First-principles data

antiparallel bilayer of SnS2 on HfS2 with its upper layer shifted 1/6 of the cell's long diagonal from AbC CbA stacking, sites lettered from the bottom, anions in capitals, strained to a common lattice, AbC AcB is at 1/3; r2SCAN+rVV10 (remark: not checked against measurements); relative stacking energy (AbC AcB set to zero) 45.20 meV per unit cell; interlayer gap Δz between the interfacial atomic planes 3.413 angstrom; electrostatic potential jump from the vacuum below to the vacuum above 49.4 mV
antiparallel bilayer of SnSe2 on HfSe2 with its upper layer shifted 7/12 of the cell's long diagonal from AbC CbA stacking, sites lettered from the bottom, anions in capitals, strained to a common lattice, AbC AcB is at 1/3; r2SCAN+rVV10 (remark: not checked against measurements); relative stacking energy (AbC AcB set to zero) 15.33 meV per unit cell; interlayer gap Δz between the interfacial atomic planes 3.260 angstrom; electrostatic potential jump from the vacuum below to the vacuum above -34.7 mV
intermediate structure of antiparallel bilayer SnS2 halfway between its AbC-AcB and AbC-BaC states, biaxially strained by +2%, stacking written from the bottom layer up, anion sites capitalized; rev-vdW-DF2 (remark: not checked against measurements; sensitive to the choice of valence shells); relative stacking energy (AbC AcB set to zero) 22.35 meV per unit cell; interlayer gap Δz between the interfacial atomic planes 3.038 angstrom
double-layer ZrSe2 with a 180° interlayer rotation and atomic planes stacked AbC CbA from bottom to top, stacking listed bottom to top, anions in uppercase; HSE06-D3(BJ) on r2SCAN+rVV10 geometries (remark: not checked against measurements; sensitive to the layer spacing, which this method didn't relax); relative stacking energy (AbC AcB set to zero) 115.26 meV per unit cell
an antiparallel bilayer of SnSe2 midway between AbC AcB and AbC BaC stacking, at +2% biaxial strain, sites lettered from the bottom, anions in capitals; r2SCAN+rVV10 (remark: not checked against measurements); relative stacking energy (AbC AcB set to zero) 23.08 meV per unit cell; interlayer gap Δz between the interfacial atomic planes 3.200 angstrom